Computed values

compound & space group & system & theory & remark & result \\
\hline
the reaction Ru(C2H5)Cp(CO)2* → Ru(C2H5)Cp(CO)* + CO* on Ru(0001) precovered with 3.1 C2H5 per nm² & - & 1.59 nm² cell & r²SCAN+rVV10//rev-vdW-DF2 & the same calculation in rev-vdW-DF2 missed its lab check on clean surfaces' barriers; the barrier may be too high, as the path starts above the reactants' lowest state; any barrier to entering the layer is left out & apparent activation barrier, referenced to the gas-phase reactant -2.62 eV \\
wurtzite AlN & No. 186 & zirconium–oxygen defect pair (Zr_Al–O_N), charge -1, spin 1/2, about Cs symmetry, nucleus: Al with 3 N at 1.93 to 1.96 Å, 2.7 Å from the atom with the most spin & HSE06 hybrid DFT & - & aluminum-27 nuclear quadrupole coupling eQV_zz/h -10.8 MHz; η 0.39; spin-up minus spin-down electron count in the atom's Voronoi cell 0.090 electrons; PAW-sphere s spin population of the atom -0.008 electrons; p contribution to the site's PAW-sphere spin magnetisation 0.003 electrons; integrated d spin density inside the atomic PAW sphere 0.011 electrons \\